First-principles data

compound, symmetry, functional, electron mass parallel to the a-axis [m₀], electron effective mass m_e* along the c direction [m₀], m_e* along b [m₀]
BaMg₂S₃, Immm, DFT-r2SCAN, 0.35, 0.51, 0.63